DFT results

rhombohedral lithium silver nitride (Li7Ag2N3) (R-3m), +1.8% shear strain between [1-100] and [0001] | PBE0@PBE | calculated smallest direct gap: 2.895 eV